1. NpCdRa2O6 (Fm-3m, cubic): r²SCAN+U unsigned on-site spin magnetic moment (Np, w/ SOC) 0.98 μB
2. Rb2BiNpSe4 (P2/m): r²SCAN+rVV10 unsigned on-site spin magnetic moment (Np, w/ SOC) 3.59 μB
3. IrScCa2O6 (C2/m, monoclinic): r²SCAN unsigned on-site spin magnetic moment (Ir, w/ SOC) 0.73 μB, unsigned on-site spin magnetic moment (O, w/ SOC) 0.11 μB, total spin magnetic moment with spin-orbit coupling 1.75 μB per formula unit
4. BiFe6La12 (Im-3, cubic): r²SCAN unsigned on-site spin magnetic moment (Fe, w/ SOC) 2.32 μB, total spin magnetic moment with spin-orbit coupling 2.40 μB per formula unit
5. Ti2TaIr (P42/mmc): r²SCAN unsigned on-site spin magnetic moment (Ti, w/ SOC) 0.33 μB
6. CaCoSn2 (Cmcm): r²SCAN unsigned on-site spin magnetic moment (Co, w/ SOC) 0.66 μB
7. HfZrBi (I4mm): r²SCAN unsigned on-site spin magnetic moment (Zr, w/ SOC) 0.19 μB
8. HgCuNa2Cl6 (P1, triclinic): r²SCAN+rVV10 unsigned on-site spin magnetic moment (Cu, w/ SOC) 0.57 μB
9. RbLiPaCl6 (P-31c): r²SCAN+rVV10 unsigned on-site spin magnetic moment (Pa, w/ SOC) 0.86 μB, total spin magnetic moment with spin-orbit coupling 0.93 μB per formula unit
10. NpEuO4 (R-3m, rhombohedral): r²SCAN unsigned on-site spin magnetic moment (Eu, w/ SOC) 6.05 μB, unsigned on-site spin magnetic moment (Np, w/ SOC) 1.62 μB, total spin magnetic moment with spin-orbit coupling 7.88 μB per formula unit
11. Mn2GeTe4 (Pnma): r²SCAN+rVV10 unsigned on-site spin magnetic moment (Mn, w/ SOC) 4.36 μB
12. PuBr2Cl2 (Cmmm, orthorhombic): r²SCAN+rVV10 unsigned on-site spin magnetic moment (Pu, w/ SOC) 3.70 μB, total spin magnetic moment with spin-orbit coupling 3.85 μB per formula unit
13. TaMnMg2N4 (P2/m, monoclinic): r²SCAN unsigned on-site spin magnetic moment (Mn, w/ SOC) 3.27 μB, total spin magnetic moment with spin-orbit coupling 3.83 μB per formula unit
14. HgCuCs2Br6 (I4/mmm, tetragonal): r²SCAN+U+rVV10 unsigned on-site spin magnetic moment (Cu, w/ SOC) 0.41 μB
15. HgAgF4 (I4/mcm, tetragonal): r²SCAN unsigned on-site spin magnetic moment (Ag, w/ SOC) 0.56 μB
16. Li3U2PuS6 (C2/m): r²SCAN unsigned on-site spin magnetic moment (U, w/ SOC) 2.29 μB, unsigned on-site spin magnetic moment (Pu, w/ SOC) 4.71 μB, total spin magnetic moment with spin-orbit coupling 10.63 μB per formula unit
17. UNaO2Br2 (Amm2, orthorhombic): r²SCAN+U unsigned on-site spin magnetic moment (U, w/ SOC) 0.84 μB
18. V2PdTe6 (C2/m, monoclinic): r²SCAN+rVV10 unsigned on-site spin magnetic moment (V, w/ SOC) 0.74 μB
19. Cr3Bi2O8 (P63mc, hexagonal): r²SCAN+U unsigned on-site spin magnetic moment (Cr, w/ SOC) 2.25 μB, total spin magnetic moment with spin-orbit coupling 7.99 μB per formula unit
20. CoTi3Sn2(PO4)6 (P1): r²SCAN+U unsigned on-site spin magnetic moment (Co, w/ SOC) 2.61 μB, total spin magnetic moment with spin-orbit coupling 3.00 μB per formula unit
21. La2CaI6 (C2/m, monoclinic): r²SCAN+rVV10 unsigned on-site spin magnetic moment (La, w/ SOC) 0.41 μB
22. K2CePuO6 (Fm-3m): r²SCAN unsigned on-site spin magnetic moment (Pu, w/ SOC) 1.86 μB
23. Cs4PuO5 (I4): r²SCAN+rVV10 unsigned on-site spin magnetic moment (Pu, w/ SOC) 1.65 μB
24. SnMnAg2Cl6 (R-3, rhombohedral): r²SCAN+U+rVV10 unsigned on-site spin magnetic moment (Mn, w/ SOC) 4.49 μB
25. Sn5Ce3 (Cmcm, orthorhombic): r²SCAN unsigned on-site spin magnetic moment (Ce, w/ SOC) 1.01 μB, total spin magnetic moment with spin-orbit coupling 3.39 μB per formula unit
26. NiMnSb6 (C2/m, monoclinic): r²SCAN unsigned on-site spin magnetic moment (Mn, w/ SOC) 3.49 μB
27. V2PaYO8 (I-4m2, tetragonal): r²SCAN unsigned on-site spin magnetic moment (Pa, w/ SOC) 0.17 μB, total spin magnetic moment with spin-orbit coupling 1.98 μB per formula unit
28. PdFeAcH6 (P-6m2, hexagonal): r²SCAN unsigned on-site spin magnetic moment (Fe, w/ SOC) 2.05 μB
29. SnCrTl2F6 (Pmmn, orthorhombic): r²SCAN+U unsigned on-site spin magnetic moment (Cr, w/ SOC) 3.05 μB
30. PaCs2I4Cl2 (C2/m, monoclinic): r²SCAN+rVV10 unsigned on-site spin magnetic moment (Pa, w/ SOC) 0.86 μB, total spin magnetic moment with spin-orbit coupling 0.94 μB per formula unit
31. PuCuKSeS2 (P21/m, monoclinic): r²SCAN+rVV10 unsigned on-site spin magnetic moment (Pu, w/ SOC) 4.04 μB, total spin magnetic moment with spin-orbit coupling 3.96 μB per formula unit
32. TiCoBi2O6 (Pm, monoclinic): r²SCAN+U unsigned on-site spin magnetic moment (Co, w/ SOC) 2.51 μB